MgSiF6 [R-3]; DFT (PBEsol) (remark: doubtful); harmonic average of the effective mass of holes over crystal directions: 5.796 m0
GeZr4S3Se7 [P3m1, #156], using the HfZr4S3Se7 cell parameters; HSE06+D3(BJ); calculated Eg^dir: 1.218 eV